Computed values

| crystal | space group | case | method | result |
|---|---|---|---|---|
| Co₃Pt₄Cu | P4/mmm | - | EAM (force field) | elastic constant C44 93.42 GPa; Poisson's ratio (Hill average) 0.371; longitudinal speed of sound in a polycrystal 4.331 km/s; transverse speed of sound in a polycrystal 1.959 km/s; elastic Debye temperature 280.6 K |
| Sc₆AlN₇ | R3̄ | P on the N site (P(N)) (next to 6 Sc), 1 of 14 replaced | MACE-MPA-0+D3(BJ) (machine-learned potential) | substitution energy 3.3 eV |